| formula | symmetry | case | method | E$_{vac}$ − E$_{F}$ [eV] |
|---|---|---|---|---|
| VCo$_{3}$Ga$_{2}$ | P4/mmm | (110) slab, 7.6 Å thin film | rev-vdW-DF2 | 4.81 |
| Sc$_{2}$CuGe$_{2}$ | C2/m | (010) slab, 8.1 Å thin film | rev-vdW-DF2 | 4.01 |
| Cu2MoCl6 | - | sheet | DFT-LDA | 5.88 |
| Nb$_{4}$WSi$_{3}$ | I4/mcm | (101) slab, 11.2 Å thin film | HISS | 4.03 |
| In$_{4}$SnTe$_{5}$ | I4/mmm | (110) slab, 12.4 Å thin film | HSE | 4.39 |
| LaHf$_{2}$Ir$_{2}$ | I4/mmm | (100) slab, 6.7 Å thin film | r2SCAN+SOC | 3.74 |
| Ru$_{2}$Rh$_{3}$Pt$_{4}$ | C2/m | (100) slab, 10.9 Å thin film | HSE | 5.08 |
| Sr3Au2Ge2 | - | (001) film, about 14 Å thick (on the ordered crystal's own axes), with Ca for the outermost Sr | GGA-PBEsol | 3.40 |
| Ag$_{3}$Te | I4/mmm | (100) slab, 6.4 Å thin film | r²SCAN | 4.61 |
| ordered LaAs$_{0.5}$Sb$_{0.5}$ | P4/mmm | (110) slab, 18.9 Å thin film | GGA-PBEsol | 3.96 |
| Ni$_{5}$Si | P-62m | (10-10) slab, 3.7 Å thin film | r2SCAN+rVV10 | 4.26 |
| Sc$_{3}$Pt$_{2}$ | - | (10-10)-oriented film, around 12 Å in thickness | vdW-DF3-opt2 | 4.01 |